| Formula | Theory | Shortest Ag-Ag distance [Å] |
|---|---|---|
| Σ3 (441)/(225)[11̄0] asymmetric tilt grain boundary in fcc Ag | DFT-r2SCAN | 2.79 |